DFT results

zinc blende AlN with In on 16.7% of the cation sites and La on 16.7% of the cation sites, stress-free, one quasi-random Al32In8La8N48 cell | r²SCAN+rVV10 (remark: not checked against measurements) | a-axis lattice constant: 4.654 Å
zinc blende Al0.67Sc0.33N with Mg on 4.17% of the cation sites and Hf on 4.17% of the cation sites, stress-free, one quasi-random Al28Sc16Hf2Mg2N48 cell | DFT (r2SCAN) (remark: not checked against measurements) | a-axis lattice constant: 4.574 Å
ZnO (wurtzite), Zr content 2.08% of cation sites, compensating cation vacancies 2.08% of cation sites, stress-free, one quasi-random Zn46ZrO48 cell | r²SCAN+rVV10 (remark: not checked against measurements) | a-axis lattice constant: 3.245 Å | c-axis lattice constant: 5.134 Å
rock salt AlN with As on 8.33% of the anion sites, stress-free, Al48N44As4 cell | DFT (LDA) (remark: not checked against measurements) | a-axis lattice constant: 4.178 Å
rock salt Zn0.67Mg0.33O with Y on 12.5% of the cation sites and compensating vacancies on 6.25% of the cation sites, stress-free, one quasi-random Zn23Mg16Y6O48 cell | DFT (r2SCAN) (remark: not checked against measurements) | a-axis lattice constant: 4.339 Å
Al,W-codoped polar orthorhombic HfO$_2$ (Pca2₁) with 6.25% Al and 3.12% W on the cation sites, stress-free, one quasi-random Hf29Al2WO64 cell | DFT-PBEsol (remark: not checked against measurements) | a-axis lattice constant: 5.233 Å | cell parameter b: 4.985 Å | c-axis lattice constant: 5.023 Å
RP-phase Sr$_4$Ti$_3$O$_{10}$ with 4 Pb_Sr per 2 f.u., lowest arrangement found, stress-free, space group P1, the ideal Ruddlesden-Popper cell's axes a ≤ b | DFT-PBEsol (remark: not checked against measurements) | a-axis lattice constant: 3.880 Å | unit-cell edge length b: 3.979 Å | c lattice parameter: 28.227 Å | formula-unit volume: 217.29 Å³ | average cation–anion–cation bond angle between linked octahedra: 170.9 deg | max. cell-angle deviation from 90°: 4.2 deg
layered hexagonal GaN alloyed with Ca and Ge (4.17% and 4.17% of the cation sublattice, respectively), flat layers imposed, stress-free, one quasi-random Ga44Ca2Ge2N48 cell | DFT-PBEsol (remark: not checked against measurements) | a-axis lattice constant: 3.338 Å | c-axis lattice constant: 4.686 Å
rutile-phase TiO$_2$ containing 1 Zn and 2 Ta in place of Ti atoms per 16 formula units, lowest arrangement found, stress-free, space group Cm, the ideal rutile cell's axes a ≤ b | DFT-PBEsol (remark: not checked against measurements; the rutile cell can't hold a distortion that may lower it) | a-axis lattice constant: 4.624 Å | unit-cell edge length b: 4.624 Å | c lattice parameter: 2.963 Å | formula-unit volume: 31.68 Å³ | max. cell-angle deviation from 90°: 0.1 deg
zinc blende BeO doped with 50% Mg on the cation sites, stress-free, one quasi-random Be24Mg24O48 cell | r²SCAN+rVV10 (remark: not checked against measurements) | a-axis lattice constant: 4.174 Å
layered hexagonal (held flat) AlN with Mg on 12.5% of the cation sites and Hf on 12.5% of the cation sites, with the dopants filling adjacent basal planes in turn, stress-free, Al36Mg6Hf6N48 cell | r²SCAN+rVV10 (remark: not checked against measurements) | a-axis lattice constant: 3.411 Å | c-axis lattice constant: 4.193 Å
rock salt-type Al$_{0.75}$Sc$_{0.25}$N:Ca,Ti (8.33% Ca, 8.33% Ti, relative to all cations), stress-free, one quasi-random Al28Sc12Ti4Ca4N48 cell | r²SCAN+rVV10 (remark: not checked against measurements) | a-axis lattice constant: 4.269 Å
layered hexagonal AlN alloyed with Li and Ta (4.17% and 4.17% of the cation sublattice, respectively), flat layers imposed, stress-free, one quasi-random Al44Li2Ta2N48 cell | DFT (r2SCAN) (remark: not checked against measurements) | a-axis lattice constant: 3.310 Å | c-axis lattice constant: 4.173 Å
rutile TiO2 with 2 Al for Ti and 1 O vacancy in 8 formula units, lowest arrangement found, (110) film strained 50% of the way to the lattice of RuO2, space group Cm, the ideal rutile cell's axes a ≤ b | r²SCAN+rVV10 (remark: not checked against measurements; the film keeps a shear from its dopants' order) | a-axis lattice constant: 4.498 Å | unit-cell edge length b: 4.498 Å | c lattice parameter: 3.030 Å
rock salt-type AlN:B,Y (4.17% B, 4.17% Y, relative to all cations), stress-free, one quasi-random Al44B2Y2N48 cell | DFT (r2SCAN) (remark: not checked against measurements) | a-axis lattice constant: 4.097 Å
perovskite cell of 8 PbTiO$_3$ units with 4 of its titanium atoms replaced by zirconium, one quasi-random cell, stress-free, space group Cc, pseudocubic axes a ≤ b ≤ c | DFT-PBEsol (remark: not checked against measurements) | a-axis lattice constant: 4.015 Å | unit-cell edge length b: 4.077 Å | c lattice parameter: 4.077 Å | formula-unit volume: 66.72 Å³ | average cation–anion–cation bond angle between linked octahedra: 163.1 deg | max. cell-angle deviation from 90°: 0.6 deg
rock salt-type Al$_{0.75}$Sc$_{0.25}$N:Ca,Hf (8.33% Ca, 8.33% Hf, relative to all cations), stress-free, one quasi-random Al28Sc12Hf4Ca4N48 cell | r²SCAN+rVV10 (remark: not checked against measurements) | a-axis lattice constant: 4.299 Å
rock salt Al0.75Sc0.25N with Be on 2.08% of the cation sites and O on 2.08% of the anion sites, stress-free, one quasi-random Al35Sc12BeN47O cell | DFT (r2SCAN) (remark: not checked against measurements) | a-axis lattice constant: 4.175 Å
layered hexagonal AlN alloyed with B and Gd (8.33% and 8.33% of the cation sublattice, respectively), flat layers imposed, stress-free, one quasi-random Al40B4Gd4N48 cell | DFT (r2SCAN) (remark: not checked against measurements) | a-axis lattice constant: 3.315 Å | c-axis lattice constant: 4.332 Å
anatase TiO$_2$ co-doped with 1 Ga and 1 V on Ti sites per 16 formula units, lowest arrangement found, stress-free, space group P1, the ideal anatase cell's axes a ≤ b | DFT (LDA) (remark: not checked against measurements) | a-axis lattice constant: 3.728 Å | unit-cell edge length b: 3.741 Å | c lattice parameter: 9.472 Å | formula-unit volume: 33.02 Å³ | max. cell-angle deviation from 90°: 0.3 deg
zinc blende BeO doped with 8.33% Mg on the cation sites, stress-free, one quasi-random Be44Mg4O48 cell | DFT (LDA) (remark: not checked against measurements) | a-axis lattice constant: 3.825 Å
layered hexagonal (held flat) GaN with Ca on 8.33% of the cation sites and Hf on 8.33% of the cation sites, clamped to the wurtzite phase's (0001) plane at -2% biaxial strain, one quasi-random Ga40Ca4Hf4N48 cell | DFT (LDA) (remark: not checked against measurements) | a-axis lattice constant: 3.171 Å | c-axis lattice constant: 5.273 Å
planar-constrained hexagonal h-AlN with 4.17% of the cations replaced by Nd, stress-free, one quasi-random Al46Nd2N48 cell | DFT (LDA) (remark: not checked against measurements) | a-axis lattice constant: 3.310 Å | c-axis lattice constant: 4.187 Å
Ge,Ce-codoped polar orthorhombic Hf$_{0.5}$Zr$_{0.5}$O$_2$ (Pca2₁) with 6.25% Ge and 6.25% Ce on the cation sites, stress-free, one quasi-random Hf14Zr14Ge2Ce2O64 cell | DFT-PBEsol (remark: not checked against measurements) | a-axis lattice constant: 5.277 Å | cell parameter b: 5.050 Å | c-axis lattice constant: 5.068 Å